Within DFT (LDA), a Cd atom occupying a Zn lattice site (14-fold site) in monoclinic Cu-Zn-Sn compound Cu4Zn8Sn (C2/m) (1 in 16) is found to have an average DOS within approximately ±0.4 eV of the Fermi level of 0.287 states/eV per atom.

Within DFT-PBEsol, a neutral S vacancy defect (site 5 of 5) in monoclinic MgZn7S5Se3 (Cm) (32-atom cell, from the pure elements) is found to have a formation energy E_f of 3.66 eV.

Within r2SCAN+D3(BJ), a neutral O vacancy (5-fold site) in Ba2CuWO6 (I4/mmm) (30-atom cell) is found to have a net magnetic moment of the simulation cell (spin only) of 1 μ_B and a largest on-site spin moment of 0.400 μ_B.

orthorhombic Mg-La compound MgLa2 (Cmcm) was studied in DFT (r2SCAN), where its V/N equals 33.9 Å³/atom.